DFT results

1. tetragonal CaCo2SiGe in I4mm, No. 107: r²SCAN lattice constant a 3.897 Å, lattice constant c 10.10 Å, density 5.604 g/cm³, mean distance to the nearest neighbour 2.417 Å
2. AuAlSe2 in P2/c: GGA-PBEsol volume 21.5 Å³/atom
3. tetragonal MgPb2S2Se in I4/mmm, No. 139, at 2 GPa: r2SCAN50 computed smallest direct gap 3.526 eV
4. HfVN2 in P-6: r²SCAN formation energy -1.30 eV/atom
5. orthorhombic MgHfGeO5 in Cmc2_1, No. 36: r²SCAN highest zone-centre vibration of the computed cell 779.1 cm⁻¹, energy of mixing from MgGe2O5 and MgHf2O5 in the Cmcm structure 38.84 meV/atom
6. rock-salt TiN in Fm-3m, +1% biaxial strain in the (111) plane: GFN1-xTB (tight binding) (remark: without LO-TO splitting) highest zone-center phonon 277 cm-1
7. rhombohedral In3GaAs3P in R3m, No. 160: HSE06 computed band gap 0.41 eV
8. CsKPbF6 in P3m1, -2% biaxial strain in the (0001) plane: SevenNet-0 (machine-learned potential) volume 19.4 Å³/atom